| Compound | Symmetry | Method | Enthalpy of mixing ΔH_mix from the F4̄3m end members AlAs and AlP [meV atom⁻¹] | Hole effective mass mh* harmonically averaged over directions [m_e] |
|---|---|---|---|---|
| Al₃AsP₂ | Cc, No. 9 | LDA | 2.894 | 0.310 |